Simulation summary

Formula  Space group  Functional  Mean distance from Ge to its 7 nearest neighbours [Å]
GeZrO4  Pc  GGA-PBE  2.121